RbMgScTe3 in P21/m was studied in r²SCAN+rVV10, where its number of electrons in occupied 4p states per Rb atom equals 6.0, its normalized first moment of the occupied Rb 4p projected density of states about the VBM equals -11.27 eV, its number of electrons in occupied 3d states per Sc atom equals 1.6, its normalized first moment of the occupied Sc 3d projected density of states about the VBM equals -1.86 eV, its number of electrons in occupied 5s states per Te atom equals 1.8 and its normalized first moment of the occupied Te 5s projected density of states about the VBM equals -10.38 eV.

Within DFT-r2SCAN, BaZr(BO3)2 in R-3c is found to have a number of electrons in occupied 5p states per Ba atom of 5.9, a normalized first moment of the occupied Ba 5p projected density of states about the VBM of -10.55 eV, a number of electrons in occupied 4d states per Zr atom of 1.8, a normalized first moment of the occupied Zr 4d projected density of states about the VBM of -3.70 eV, a number of electrons in occupied 2p states per B atom of 1.0 and a normalized first moment of the occupied B 2p projected density of states about the VBM of -4.35 eV.

Within r²SCAN+U, sodium vanadium jarosite (NaV3(SO4)2(OH)6) is found to have a number of electrons in occupied 3d states per V atom of 3.1, a normalized first moment of the occupied V 3d projected density of states about the VBM of -2.14 eV, a number of electrons in occupied 1s states per H atom of 0.3, a normalized first moment of the occupied H 1s projected density of states about the VBM of -7.36 eV, a number of electrons in occupied 3p states per S atom of 1.2 and a normalized first moment of the occupied S 3p projected density of states about the VBM of -8.11 eV.

Within DFT-r2SCAN, ZnGaAl5 in P4/mmm is found to have a number of electrons in occupied 3p states per Al atom of 2.1 and an occupied Al 3p band center relative to the Fermi level of -4.21 eV.

C13H14Cl2N2Zn in P21/m was studied in r²SCAN+rVV10, where its number of electrons in occupied 2p states per N atom equals 3.7, its normalized first moment of the occupied N 2p projected density of states about the VBM equals -3.96 eV, its number of electrons in occupied 1s states per H atom equals 0.7, its normalized first moment of the occupied H 1s projected density of states about the VBM equals -4.72 eV, its number of electrons in occupied 3d states per Zn atom equals 10 and its normalized first moment of the occupied Zn 3d projected density of states about the VBM equals -4.27 eV.

Within r²SCAN+rVV10, Hf3TiBi4 in Pmmn is found to have a number of electrons in occupied 5d states per Hf atom of 3.1, an occupied Hf 5d band center relative to the Fermi level of -1.57 eV, a number of electrons in occupied 3d states per Ti atom of 2.9, an occupied Ti 3d band center relative to the Fermi level of -0.96 eV, a number of electrons in occupied 6s states per Bi atom of 1.7 and an occupied Bi 6s band center relative to the Fermi level of -10.68 eV.

Within DFT-r2SCAN, Bi2CrO6 in P42/mnm is found to have a number of electrons in occupied 6s states per Bi atom of 1.3, an occupied Bi 6s band center relative to the Fermi level of -9.61 eV, a number of electrons in occupied 6p states per Bi atom of 1.1, an occupied Bi 6p band center relative to the Fermi level of -5.44 eV, a number of electrons in occupied 3d states per Cr atom of 4.0 and an occupied Cr 3d band center relative to the Fermi level of -2.59 eV.

Within r²SCAN+rVV10, Ba2OBrF in P3m1 is found to have a number of electrons in occupied 5p states per Ba atom of 6.0, a normalized first moment of the occupied Ba 5p projected density of states about the VBM of -10.99 eV, a number of electrons in occupied 2p states per O atom of 5.5, a normalized first moment of the occupied O 2p projected density of states about the VBM of -0.35 eV, a number of electrons in occupied 4p states per Br atom of 5.8 and a normalized first moment of the occupied Br 4p projected density of states about the VBM of -2.49 eV.

CrGaAl in P42/mmc was studied in DFT-r2SCAN, where its number of electrons in occupied 3d states per Cr atom equals 5.2, its occupied Cr 3d band center relative to the Fermi level equals -2.77 eV, its number of electrons in occupied 4s states per Ga atom equals 1.1, its occupied Ga 4s band center relative to the Fermi level equals -7.23 eV, its number of electrons in occupied 4p states per Ga atom equals 2.2 and its occupied Ga 4p band center relative to the Fermi level equals -3.66 eV.

Within DFT-r2SCAN, Ca2Ir2Al3 in C2/m is found to have a number of electrons in occupied 5d states per Ir atom of 8.4, an occupied Ir 5d band center relative to the Fermi level of -2.74 eV, a number of electrons in occupied 3p states per Al atom of 2.4 and an occupied Al 3p band center relative to the Fermi level of -3.20 eV.

Li2Cd3(SeO3)4 in P-1 was studied in DFT-r2SCAN, where its number of electrons in occupied 4d states per Cd atom equals 9.9, its normalized first moment of the occupied Cd 4d projected density of states about the VBM equals -6.50 eV, its number of electrons in occupied 4p states per Se atom equals 2.1, its normalized first moment of the occupied Se 4p projected density of states about the VBM equals -4.79 eV, its number of electrons in occupied 2p states per O atom equals 5.0 and its normalized first moment of the occupied O 2p projected density of states about the VBM equals -2.75 eV.

La3NiAg in C2/m was studied in DFT-r2SCAN, where its number of electrons in occupied 4d states per Ag atom equals 9.7 and its occupied Ag 4d band center relative to the Fermi level equals -4.99 eV.